DFT results

crystal, space group, system, theory, E_form [eV per atom]
GePtZn, Pnma, -, DFT-r2SCAN, -0.3
SrPt3P, P4/nmm, -, DFT-r2SCAN, -0.9
AlO8TlV2, C2/m, -, DFT-r2SCAN, -2.3
Ir4GeP, P4/mmm, -, DFT-r2SCAN, -0.3
Cu6Se8SiW, F-43m, -, DFT-r2SCAN, -0.4
Ge3Lu, Cmcm, -, r2SCAN+rVV10, -0.4
SbAsO4, P21/m, -, DFT-r2SCAN, -1.4
GaPtSc, Pnma, -, DFT-r2SCAN, -1.2
BrI2Lu, C2, -, r2SCAN+rVV10, -1.7
GaLi5Sn2, I-42d, -, DFT-r2SCAN, -0.4
Ni, Fm-3m, no spin, DFT-r2SCAN, 0.1
Be2(BO3)F, R32, -, DFT-r2SCAN, -3.0
As3Be4K, P4/mmm, -, DFT-r2SCAN, -0.4
LaYSc, R3m, -, DFT-r2SCAN, 0.1
BrLa2N, P6_3/mmc, -, DFT-r2SCAN, -1.7
AlO4V, Cmm2, no spin, r2SCAN+rVV10, -2.9
Al3W, C2/m, -, DFT-r2SCAN, -0.2
InNbO3, R3m, -, DFT-r2SCAN, -2.2
Ca2CdPd2, Immm, -, DFT-r2SCAN, -0.7
As2Cs2Li3Mg, P3m1, -, DFT-r2SCAN, -0.6
CuNSc3, Pm-3m, -, r2SCAN+rVV10, -0.9
Br4CsNbTe, Imm2, -, DFT-r2SCAN, -1.2
AsCsO6W, Fddd, -, DFT-r2SCAN, -2.0
Hf2N3Na, Immm, -, DFT-PBEsol, -1.5